Formula & Space group & Case & Functional & Remark & Result \\
\hline
β-Si₃N₄(0001) covered with NH₂ (6.0 nm⁻²) and NH (6.0 nm⁻²) & - & band of the bend of NH bonded to two Si (mixed with the torsion of NH2 bonded to Si; the lower in wavenumber of 2 such; one mode per cell) at the reacting site after the step N-H* + HfCl4 → N-HfCl3* + HCl, lateral cell size 1.5 nm² & rev-vdW-DF2 & not checked against measurements; the product may have lower forms & per-cell infrared absorption intensity for light polarized normal to the surface 0.4 km/mol \\
clean, 2×1-reconstructed (001) face of silicon & - & band of the wag of SiH2 bonded to C and Ge (mixed with the rock of CH3 bonded to Si; Si-C stretch of CH3 bonded to Si; one mode per cell) at the reacting site after the step SiH3CH3(g) → SiH2CH3* + H* (at neighbouring atoms of two dimers in one row (bare Ge and bare Ge)), lateral cell size 2.4 nm² & rev-vdW-DF2 & not checked against measurements; the product may have lower forms & per-cell infrared absorption intensity for light polarized normal to the surface 5.9 km/mol \\
hydroxylated α-cristobalite SiO₂(101) (single silanols, 4.9 OH/nm²) & - & band of the bend of OH bonded to Hf and Ta (mixed with the Ta-O stretch of OH bonded to Ta; bend of OH bonded to Ta; the higher in wavenumber of 2 such; 2 modes per cell) at the reacting site after the step Ta-O-H* + HfCl4 → Ta-O-HfCl3* + HCl (earlier: TaCl5 binds at O-H and loses Cl as HCl, then H2O replaces the grafted group's Cl with OH, releasing HCl (four times)), lateral cell size 1.6 nm² & r2SCAN+rVV10 & such values missed their lab check in r2SCAN+rVV10; the product may have lower forms & harmonic freq. (intensity-weighted avg.) 789 cm^-1 \\
Ni(111) (clean surface) & - & ordered monolayer of the phosphonic acid C18H39O3P (R-PO(OH)2 → RPO3* + H2, R = octadecyl), 4.81 molecules per square nanometre, with 1 in the computational cell & optB88-vdW on rev-vdW-DF2 geometries & this kind of calculation missed its lab check; such changes were mostly too negative; noisy by about 0.05 eV & WF shift vs. uncoated substrate -1.13 eV \\
non-crystalline Ta₃N₅ & - & reaction Ta-N + NH3 → Ta-NH2 + H-N of one molecule with one Ta-N bond, for cleavage of one 2.2 Å bond chosen for its low transition- and final-state energies, with attack on Ta bound to 6 N and the leaving N bridging 3 Ta at 94° and 172° to the cleaved bond & r2SCAN+rVV10 & not checked against measurements; a learned potential made the glass; other bonds change too; the search is unsure in glasses with a metal & insertion energy of the intact molecule from the gas phase to a site beside the bond in the empty glass 0.53 eV \\
gaseous Mo(NtBu)(NMe2) & - & name: (tert-butylimido)(dimethylamido)molybdenum & binary-encounter-Bethe (BEB) theory on Hartree-Fock orbitals with an ωB97M-V threshold & not checked against measurements & total electron-impact ionization cross section Q_ion(8 eV) 0.208 Å²; total electron-impact ionization cross section Q_ion(10 eV) 0.868 Å²; total electron-impact ionization cross section Q_ion(12 eV) 1.84 Å² \\
rutile tin dioxide & - & cobalt-for-tin substitution, charge +1, spin 1, about C2v symmetry, nucleus: Sn with 6 O at 2.03 to 2.28 Å, 3.92 Å from the atom with the most spin, mean of 2 alike & r2SCAN on HSE06 geometries & the ground state is unsure; the isotropic part lacks core polarization & isotropic ¹¹⁹Sn hyperfine coupling constant A_iso 46.0 MHz; axial component b of the tin-119 hyperfine tensor (A∥ = A_iso + 2b) 2.37 MHz \\
amorphous Ga2O3 & - & Ga atom (bonded to 5 O at 1.89 to 1.96 Å), defect-free, quenched sample 5 & r²SCAN & such values missed their lab check; a learned potential made the glass & quadrupole interaction constant C_Q of the ⁷¹Ga nucleus 20.8 MHz; EFG asymmetry parameter η 0.64 \\
alpha-alumina & - & calcium-for-aluminum substitution next to a fluorine-for-oxygen substitution, charge -1, spin 1/2, about C1 symmetry, nucleus: O with 4 Al at 1.86 to 1.98 Å, 1.91 Å from the atom with the most spin & r2SCAN on HSE06 geometries & this charge is never the stable one & ¹⁷O quadrupole coupling constant 2.25 MHz; Voronoi atomic spin population ρ 0.029 electrons \\
In-Ga-Zn oxide (amorphous, 1:4:1 metal atomic ratio) & - & O atom (bonded to 2 Ga and 1 Zn; to 3 Ga and 1 Zn without the defect; 2.78 Å from the defect) at an O vacancy holding one H (charge -1; as H on metal; the missing O was bonded to 1 In and 3 Ga; nearest metals Ga at 1.8 Å, Ga at 2.0 Å, In at 2.5 Å, Ga at 2.5 Å and Ga at 3.1 Å) & r²SCAN & not checked against measurements; a learned potential made the glass; metals trap two of the electrons, and in HSE06 such forms are almost never as stable as charge +1; without the cell's charged background, about 0.2 eV higher per unit of positive charge; with the core hole its sign may differ & initial-state O 1s core-level binding energy shift relative to the O average in the defect-free film 0.18 eV; initial-state oxygen 1s core-electron binding energy minus that of the same atom without the defect -0.18 eV \\
amorphous InZnO_x (In/Zn = 1/5) & - & Zn atom (neighbours O at 1.89, 1.90 and 1.91 Å; nearest metal Zn at 2.85 Å; 3.72 Å from the defect) at an O vacancy (charge +2; the missing O was bonded to 1 In and 3 Zn; nearest metals Zn at 1.7 Å, Zn at 1.9 Å, Zn at 2.5 Å, In at 2.7 Å and Zn at 3.3 Å) & r²SCAN & such values missed their lab check; a learned potential made the glass; includes a lasting rearrangement of the glass & C_Q(⁶⁷Zn) 51.6 MHz; EFG asymmetry parameter η 0.11 \\
HfZrO₄ (HZO) & Pc, no. 7 & tantalum-for-hafnium substitution next to the oxygen vacancy, polar orthorhombic phase, Hf and Zr in alternate (001) planes, charge -1, on the O site with 2 Hf at 2.12 to 2.24 Å and 2 Zr at 2.15 to 2.26 Å, atom: O with 1 Ta at 1.96 Å and 2 Zr at 2.08 to 2.14 Å, 2.0 Å from the defect & HSE06 ΔSCF on r2SCAN geometries & such values missed their lab check & O 1s XPS chemical shift vs. the equivalent site in the defect-free crystal 0.32 eV; O 1s XPS chemical shift vs. the mean of all oxygen sites in the defect-free crystal 0.08 eV \\